Calculated properties

When cubic TaFe$_{4}$Al intermetallic in #216 is calculated with DFT (r2SCAN), the absorption of a small sphere in water (400 to 700 nm) is 12 μm²/μm³ and the absorption of a small sphere in water (700 to 1350 nm) is 3.8 μm²/μm³. When monoclinic thorium osmium rhodium telluride Th$_{4}$OsRhTe$_{2}$ in #10 is calculated with r²SCAN+rVV10, the absorption of a small sphere in water (400 to 700 nm) is 11 μm²/μm³ and the absorption of a small sphere in water (700 to 1350 nm) is 6.0 μm²/μm³. We ran DFT (r2SCAN) on La2Cu4InAl3 in P-4m2 and found that its absorption of a small sphere in water (400 to 700 nm) is 23 μm²/μm³ and its absorption of a small sphere in water (700 to 1350 nm) is 6.6 μm²/μm³. When tetragonal hafnium zirconium silver germanide HfZrAg$_{2}$Ge$_{4}$ in #99 is calculated with DFT (r2SCAN), the absorption of a small sphere in water (400 to 700 nm) is 14 μm²/μm³ and the absorption of a small sphere in water (700 to 1350 nm) is 4.3 μm²/μm³. We ran DFT (r2SCAN) on rhombohedral magnesium zirconium tantalum nitride Mg$_{4}$ZrTa$_{3}$N$_{8}$ in #166 and found that its absorption of a small sphere in water (400 to 700 nm) is 7.0 μm²/μm³ and its absorption of a small sphere in water (700 to 1350 nm) is 25 μm²/μm³. When orthorhombic LaYRhPd intermetallic in #38 is calculated with DFT (r2SCAN), the absorption of a small sphere in water (400 to 700 nm) is 17 μm²/μm³ and the absorption of a small sphere in water (700 to 1350 nm) is 5.4 μm²/μm³. We ran DFT (r2SCAN) on BaIn2Sn6 in Immm and found that its absorption of a small sphere in water (400 to 700 nm) is 10 μm²/μm³ and its absorption of a small sphere in water (700 to 1350 nm) is 3.6 μm²/μm³. When orthorhombic MgAg$_{7}$Zn$_{5}$ intermetallic in #44 is calculated with DFT (r2SCAN), the absorption of a small sphere in water (400 to 700 nm) is 12 μm²/μm³ and the absorption of a small sphere in water (700 to 1350 nm) is 3.2 μm²/μm³. We ran DFT (r2SCAN) on tetragonal CaIrPdGa$_{2}$ intermetallic in #129 and found that its absorption of a small sphere in water (400 to 700 nm) is 21 μm²/μm³ and its absorption of a small sphere in water (700 to 1350 nm) is 4.9 μm²/μm³. We ran DFT (r2SCAN) on Mg2PdAu4Zn in P4/mmm and found that its absorption of a small sphere in water (400 to 700 nm) is 20 μm²/μm³ and its absorption of a small sphere in water (700 to 1350 nm) is 2.5 μm²/μm³. We ran DFT (r2SCAN) on tetragonal calcium nickel gallium germanide CaNiGa$_{3}$Ge in #107 and found that its absorption of a small sphere in water (400 to 700 nm) is 12 μm²/μm³ and its absorption of a small sphere in water (700 to 1350 nm) is 4.4 μm²/μm³. We ran DFT (r2SCAN) on hexagonal LaMgRu intermetallic in #189 and found that its absorption of a small sphere in water (400 to 700 nm) is 14 μm²/μm³ and its absorption of a small sphere in water (700 to 1350 nm) is 3.7 μm²/μm³.